According to HSE06 on r2SCAN geometries, an O atom (bonded to 1 In, 1 Ga and 2 Zn; 3.47 Å from the defect) at interstitial H (charge +1; as a hydroxyl; nearest metals Zn at 2.4 Å, Zn at 2.5 Å, Zn at 2.7 Å, In at 3.1 Å and Ga at 3.4 Å) in amorphous InGaZnO4 of low density (5.53 g/cm³) (remark: such values missed their lab check; a learned potential made the glass; includes a lasting rearrangement of the glass) has a C_Q(¹⁷O) of -3.50 MHz. At the HSE06 on r2SCAN geometries level, an O atom (bonded to 3 In; 3.19 Å from the defect) at interstitial H (charge -1; as a hydroxyl; nearest metals In at 2.6 Å, In at 2.7 Å, In at 3.0 Å, In at 3.2 Å and In at 3.2 Å) in In2O3 in the amorphous phase (remark: such values missed their lab check; a learned potential made the glass; it may ionize in a larger cell; metals trap two of the electrons, and in HSE06 such forms are almost never as stable as charge +1; includes a lasting rearrangement of the glass) shows a C_Q(¹⁷O) of 3.97 MHz. At the HSE06 on r2SCAN geometries level, an O atom (neighbours Ga at 1.88 Å (which has 4 O), Ga at 2.02 Å (5 O), In at 2.15 Å (6 O), In at 2.40 Å (6 O); 2.6 Å from the defect) at an O vacancy (charge +2; the missing O was bonded to 2 Ga and 1 Zn; nearest metals Zn at 2.0 Å, Ga at 2.2 Å, Ga at 2.3 Å, Ga at 2.5 Å and Ga at 3.3 Å) in a-InGaZnO (In:Ga:Zn = 2:1:1) (remark: such values missed their lab check; a learned potential made the glass; the sign means little, as η is near 1) shows a C_Q(¹⁷O) of 2.69 MHz and an asymmetry η_Q of the quadrupole coupling tensor of 0.92. According to r2SCAN meta-GGA, an O atom (bonded to 2 In, 1 Ga and 1 Zn; 2.99 Å from the defect) at an O vacancy (charge +2; the missing O was bonded to 1 In, 1 Ga and 2 Zn; nearest metals Zn at 2.4 Å, Zn at 2.4 Å, Ga at 2.6 Å, Zn at 3.3 Å and Ga at 3.4 Å) in a-InGaZnO (In:Ga:Zn = 1:1:2) (remark: such values missed their lab check; a learned potential made the glass; includes a lasting rearrangement of the glass) has a C_Q(¹⁷O) of -3.74 MHz and an asymmetry η_Q of the quadrupole coupling tensor of 0.70.